Formula & Symmetry & Case & Method & Remark & Energy of substitution [eV] \\
\hline
trigonal SnSTe & #156 & Sb atom occupying a Te lattice site (site 2 of 2), 1-in-8 replacement & rev-vdW-DF2 & - & -0.16 \\
cubic PdSe2 & - & I atom occupying a Se lattice site, 1-in-16 replacement & PET-OMat-S (machine-learned potential) & - & 0.81 \\
trigonal NbW3S2Se6 & #156 & Br atom occupying a Se lattice site (site 1 of 6), 1-in-18 replacement & rev-vdW-DF2 & - & 0.82 \\
Hf2GeSiO8 & I-4 & Zr substituting for Hf (site 1 of 2), 1 in 4 & PBE & doubtful & 0.05 \\
trigonal TaBGe2 & #156 & P atom occupying a Ge lattice site (7-fold site), 1-in-18 replacement & LAK & doubtful: it includes the strain energy of another functional's geometry & -0.02 \\
cubic TiCrCo4 & #216 & Zr atom occupying a Ti lattice site, 1-in-4 replacement & PET-OMat-S (machine-learned potential) & - & -0.19 \\
orthorhombic InBr & #63 & Cd atom occupying an In lattice site, 1-in-12 replacement & MACE-MPA-0 (machine-learned potential) & - & 0.67 \\
rhombohedral AuInSeTe & #160 & Hg atom occupying an In lattice site, 1-in-7 replacement & PBE & - & 0.34 \\